RbPb2F7 in Cmmm by DFT-r2SCAN => luminous transmittance T_lum for a 10 nm thin film 99 %, bandwidth of hyperbolic dispersion 0.58 eV, avg. Im ε_inter for λ from 800 to 2500 nm 2.3
ThGeN in P2₁/m, #11 by DFT-r2SCAN => luminous transmittance T_lum for a 10 nm thin film 42 %, bandwidth of hyperbolic dispersion 0.60 eV, avg. Im ε_inter for λ from 800 to 2500 nm 1.7
CaAlGe in P-6m2, #187 by DFT-r2SCAN => luminous transmittance T_lum for a 10 nm thin film 42 %, bandwidth of hyperbolic dispersion 0.12 eV, avg. Im ε_inter for λ from 800 to 2500 nm 8.4
scandium monoselenide in P6₃/mmc, #194 by DFT-r2SCAN => luminous transmittance T_lum for a 10 nm thin film 68 %, bandwidth of hyperbolic dispersion 0.00 eV, avg. Im ε_inter for λ from 800 to 2500 nm 20